Simulation summary

Ga2Sc (#65) by DFT-r2SCAN → mean Bader basin volume (Sc) 11.6 Å³, mean Bader basin volume (Ga) 20.7 Å³
Ni12TbB6 (#166) by DFT-r2SCAN → width of hyperbolic range 0.00 eV, mean interband ε2 from 800 to 2500 nm 44
Cd5B3O9F (#8) by r2SCAN with spin–orbit coupling → r2SCAN gap with the coupling 2.26 eV
ZnMg2Ca2 (#36) by DFT-r2SCAN → resistivity times mean free path along worst axis 46.4 ×10⁻¹⁶ Ω m²
Au2ZnAl (P4mm) by DFT-r2SCAN → mean Bader charge (Au) -1.17 e, mean Bader charge (Zn) 0.51 e, mean Bader charge (Al) 1.83 e
Pd6Ca2Sb3 (#189) by DFT-r2SCAN → states at the Fermi level 0.27 per eV per atom
Bi4Al2Ba3 (#15) by r2SCAN with spin–orbit coupling → valence spin splitting 0.00 meV, valence spin splitting coefficient α 0.00 eV Å, conduction spin splitting 0.00 meV, conduction spin splitting coefficient α 0.00 eV Å
Ga5Pt3Si (#15) by DFT-r2SCAN → formation energy -0.61 eV/atom